When TiTaAl6 (C2/m) (-1% biaxial strain in the (001) plane) is calculated with PBEsol, the lattice parameter a is 9.273 Å, the length of lattice vector b is 3.779 Å, the unit cell dimension c is 7.671 Å, the density is 5.279 g cm⁻³, the mean nearest-neighbor separation is 2.687 Å and the shortest Ti nearest-neighbour distance is 2.674 Å.
When trigonal Zn6SeTe5 (P3m1, No. 156) (uniaxial strain ε = +1% along [1-100]) is calculated with PBEsol, the cell volume per atom is 27 Å^3/atom.
We ran PBE+D3(BJ) on La3AgSiS7 (P63) and found that its hole conductivity effective mass (directional harmonic mean) is 1.183 m0.
We ran PBEsol on orthorhombic Ti2N2O (Cmc21, No. 36) and found that its bulk elastic modulus is 103 GPa.
We ran SCAN on hexagonal intermetallic NiCu (P-6m2, No. 187) and found that its enthalpy of formation is 0.1 eV/atom.
When rhombohedral ordered AlP0.25As0.75 (R3m, No. 160) (-1.5% isotropic strain within the (0001) plane) is calculated with GFN1-xTB (tight binding), the energy relative to the unstrained structure is 4.289 meV per atom and the average in-plane normal stress (+ tensile, − compressive) is -2.177 GPa.
When tetragonal ordered Nb0.5Ta0.5CrN (P4mm, No. 99) is calculated with PET-OMat-S (machine-learned potential), the arithmetic mean of the Voigt and Reuss shear moduli is 149.8 GPa, the VRH-averaged elastic modulus E is 384.2 GPa, the elastic modulus C11 is 508.4 GPa, the elastic modulus C12 is 284.0 GPa, the elastic modulus C13 is 149.0 GPa and the elastic modulus C33 is 492.0 GPa.
When CrTiN2 (P4/mmm) (+3.6% uniaxial strain along [001]) is calculated with r2SCAN, the theoretical band gap E_g is 0.0 eV.
When orthorhombic lanthanum titanium bismuth oxide (La3TiBi2O9) (Cmmm, No. 65) is calculated with WC, the density of electronic states g(E) within roughly 0.4 eV on either side of the Fermi level is 0.583 states/eV per atom.
When orthorhombic ordered Si0.5Ge0.5 (Pmm2, No. 25) is calculated with Tersoff (force field), the cell volume per atom is 21 Å^3/atom.
When orthorhombic ordered In0.5Ga0.5P0.5Sb0.5 (Pmm2, No. 25) (+1.2% isotropic strain within the (100) plane) is calculated with PBE, the cell volume per atom is 29 Å^3/atom.
When tetragonal ordered Ba0.5Sr0.5TiO3 (P4/mmm, No. 123) is calculated with r2SCAN, the density is 5.589 g cm⁻³, the mean nearest-neighbor separation is 2.130 Å, the lattice parameter a is 3.956 Å, the unit cell dimension c is 7.909 Å and the mean distance between the titanium site and the 6 closest atoms is 1.978 Å.
When trigonal scandium gallium aluminum nitride (Sc3GaAl2N6) (P3m1, No. 156) is calculated with PET-OMat-S (machine-learned potential), the lowest optical phonon frequency at Γ (imaginary shown as negative) is 39.40 cm-1.
We ran PBE on monoclinic NbTaAlYO8 (P2, No. 3) (uniaxial strain ε = -1% along [010]) and found that its conduction-band effective mass is 3.15 m0.
We ran PBE on vacancy-ordered double perovskite potassium hexachlorostannate(IV) (Fm-3m, No. 225) and found that its theoretical minimum direct band gap is 2.453 eV.
We ran PBEsol on hexagonal SnC (tin carbide) (P63mc, No. 186) (sheared by +4.5% between the [1-100] and [11-20] axes) and found that its mean nearest-neighbor separation is 2.168 Å, its shortest C nearest-neighbour distance is 2.167 Å and its longest C–neighbour distance in the first coordination sphere is 2.192 Å.